DFT results

trigonal ordered Si1.5Ge0.5C (P3m1) by r2SCAN meta-GGA → lattice constant a 3.261 Å, c-axis lattice parameter 8.547 Å, mass density 3.816 g/cm³, mean distance to the closest neighbouring atom 1.967 Å
monoclinic LiGaS2 (P21), ε_[100] = +1.2%, uniaxial by DFT (PBEsol) → longest Ga bond length in the first coordination shell 2.395 Å, average Poisson strain -0.378 %
orthorhombic ordered Hf0.5Ti0.5Si (Pmc21), (001) plane strained biaxially by +4.5% by DFT (PBE) → electronic density of states near the Fermi level (within about 0.4 eV) 0.361 states/eV per atom
Ge2ZrSnO6 (R3m) by DFT (PBEsol) → lattice constant a 5.735 Å, c-axis lattice parameter 14.60 Å, mass density 5.404 g/cm³, mean distance to the closest neighbouring atom 2.003 Å, min. O–1NN distance 1.996 Å, longest O bond length in the first coordination shell 2.187 Å